Calculated properties

BaRh₃Sn₂ (P6/mmm), (303̄1) facet by r2SCAN → vacuum work function 3.41 eV
TbPt3Zn2 (P63/mmc), (10-11) surface by r2SCAN → vacuum work function 4.01 eV